Simulation summary

interstitial H near the Al₂O₃/GaN(0001) interface, Al₂O₃ on N-face GaN(0001̄), interface 2, 3.5 Å deep in the GaN, 1 N neighbours for q = +1, 3 Ga for q = -1 by HSE06 (remark: one site in one model; one charge is only metastable; the H stays a proton, with its electrons on the stack's own atoms; its depth differs with its charge; this method missed its lab check; includes rebonding) => vertical CTL from q = 0 to q = +1 with respect to the GaN VBM 2.39 eV, E_rel (q: 0 → +1, after the vertical transition) 1.79 eV, ΔQ (+1/0) 7.3 amu^½ Å